First-principles data

Within rSCAN, the molybdenum(001) surface (9.5 Å film) is found to have a density of states within about 0.2 eV of the Fermi level of 0.913 states/eV per atom.
InAlN$_{2}$ (space group Pmc2$_{1}$) was studied in PBE, where its lattice constant a equals 3.322 Å, its lattice constant b equals 5.816 Å and its lattice constant c equals 5.424 Å.